Calculated properties

Within HISS, the Cl-decorated O vacancy close to the interface of HfSiO₄ on Si(001) (depth 0.4 Å into a-HfSiO₄ above interface 1, the upper Si(001) face) (remark: one site in one model; a lower structure may be missing; not checked against measurements) is found to have a binding energy (positive if bound) relative to a free Cl atom (Fermi level at the VBM of Si) of 3.08 eV. Within r²SCAN ΔSCF, O_N-B_N in h-BN (P6₃/mmc, no. 194) (at the measured lattice, charge -1, atom: O with 3 B at 1.44 to 1.59 Å, part of the defect) (remark: such values missed their lab check) is found to have a core-level O 1s binding-energy shift (relative to O on N's site at charge +1) of -2.56 eV, an initial-state part of the O 1s shift (relative to O on N's site at charge +1) of -2.39 eV and a final-state (screening) part of the O 1s shift (relative to O on N's site at charge +1) of -0.17 eV. An O atom (of a hydroxyl; neighbours In at 2.21 Å (which has 6 O), In at 2.23 Å (6 O), In at 2.29 Å (6 O); H at 0.972 Å; 0.97 Å from the defect) at interstitial H (charge +1; as a hydroxyl; nearest metals In at 2.6 Å, In at 2.6 Å, In at 2.6 Å, Ga at 2.7 Å and In at 2.8 Å) in amorphous 3:1:1 indium-gallium-zinc oxide was studied in r²SCAN (remark: such values missed their lab check; a learned potential made the glass; includes a lasting rearrangement of the glass), where its quadrupole coupling C_Q of ¹⁷O equals -6.26 MHz and its field-gradient asymmetry η equals 0.64. HF attack on a Si(OH)₃-N(CH₃)SiH₃ cluster representing SiCN with Si–N bond rupture in aqueous medium (extra explicit waters: 3, etchant: 1 M, mechanism: associative) was studied in PBE0-D3(BJ)/SMD//B3LYP-D4 (remark: this method missed its lab check; ωB97M-V's Si-N barriers are far below those from measured etch rates), where its Gibbs energy barrier at 25 °C (largest rise from the reactants or any minimum reached first) equals 42.2 kJ/mol and its log10 of the Eyring rate per bond in s⁻¹ (25 °C, 1 mol/L of etchant) equals 5.4. La on Si's site in a stack of amorphous HfO2 and amorphous SiO2 between TiN(001) electrodes with 1.7 more O per nm² (9.6 Å from the electrode's outer plane at interface 2 (with the amorphous SiO2) and 1.2 Å from the boundary between the oxides, in the amorphous SiO2, at a site bonded to 4 O, 8.6×10¹³ per cm²) was studied in LAK (remark: one site in one model; the defect moves or rebonds away from this site), where its charge state at the electrode's Fermi level equals -1 e, its number of Bader electrons that the electrode gains from the defect equals -0.44 and its Bader charge of the La atom equals 2.23 e. A Zn atom (bonded to 4 O; 3.12 Å from the defect) at an O vacancy holding two H (charge 0; as two H on metals; the missing O was bonded to 1 In and 2 Ga; nearest metals Ga at 2.1 Å, In at 2.1 Å, Ga at 2.4 Å, Ga at 3.2 Å and In at 3.7 Å) in amorphous 3:2:1 indium-gallium-zinc oxide was studied in HSE06 on r²SCAN geometries (remark: such values missed their lab check; a learned potential made the glass), where its quadrupole coupling C_Q of ⁶⁷Zn equals 17.4 MHz. Within PBEsol on HSE06 geometries, Pb_Al in alpha-Al₂O₃ (charge 0, spin 1/2, about C3 symmetry, nucleus: O with 4 Al at 1.81 to 2.01 Å, 4.21 Å from the atom with the most spin, mean of 3 alike) is found to have an isotropic ¹⁷O hyperfine coupling a of -6.96 MHz, an axial ¹⁷O hyperfine coupling b (A∥ = a + 2b) of -1.71 MHz and a net spin on the atom (in its Voronoi cell) of 0.011 electrons. Within rev-vdW-DF2, Sc in place of one Si atom 5.1 Å below the Si-terminated C49-TiSi2(021) surface (axes a < c < b) (remark: the real surface would probably be partly covered by its own adatoms) is found to have a height of Sc above the clean surface's top atoms of -5.02 Å, a displacement of Sc from the lattice site of 0.07 Å, a distance from Sc to the nearest Si of 2.63 Å, a distance from Sc to the nearest Ti of 2.76 Å, a Bader charge of Sc of 1.22 e and a largest displacement of a host atom of 0.17 Å. The etch step (*Si)(*SiH)2SiF + H2O2(g) → (*SiH)2SiF(OH) + *Si(OH) (H2O2 breaking the Si-Si back bond) on Si(110), with one H on each top Si atom (1.25 nm² cell) was studied in HSE06-D3(BJ)//r²SCAN+rVV10 (remark: its k-points omit Γ, so the gap may be too wide), where its computed gap of the thin slab with its surface states (before the step) equals 2.51 eV, its highest occupied level of the slab (before the step, relative to vacuum) equals -5.70 eV, its lowest unoccupied level of the slab (before the step, relative to vacuum) equals -3.18 eV, its computed gap of the thin slab with its surface states (after the step, with any gaseous product gone) equals 2.54 eV, its highest occupied level of the slab (after the step, with any gaseous product gone, relative to vacuum) equals -5.50 eV and its lowest unoccupied level of the slab (after the step, with any gaseous product gone, relative to vacuum) equals -2.96 eV. Within r²SCAN+rVV10, HfO₂ in the monoclinic P21/c phase with cation-site fractions of 12.5% La and 6.25% Si and a compensating O-site vacancy fraction of 3.12% (cell and ions relaxed to zero stress, single Hf₂₆La₄Si₂O₆₂ SQS cell) (remark: a more distorted form of the stress-free monoclinic phase is lower) is found to have an effective coordination number of La of 6.4, a mean bond length of La of 2.385 Å, an effective coordination number of Hf of 6.3, a mean bond length of Hf of 2.114 Å, an effective coordination number of Si of 4.8 and a mean bond length of Si of 1.736 Å. Within GGA-PBEsol, Ga at the coincidence interface of Mo(110) with Ru(0001) (one solute atom per 1.05 nm², matched at 15:16 surface cells, rotated by 24.7°, Ru strained by 3% and 0.9%) (remark: not checked against measurements; an idealized interface, with no sites tried inside the Ru) is found to have a segregation energy from a substitutional site in bulk Mo (negative if bound) (most stable site) of -0.43 eV. an O vacancy near the interface of SiO2 on GaN(1-100) (0.7 Å into the amorphous SiO2 from interface 1, total charge 0, reaction: the O vacancy + H2 → 2 H on its cations) was studied in r²SCAN+rVV10 (remark: one path at one site in one model; an end point may not be fully relaxed; the path dips below its end; the end differs between HSE06 and r2SCAN; not checked against measurements), where its energy of the final state relative to the neutral site alone and H2 in the gas equals 1.16 eV.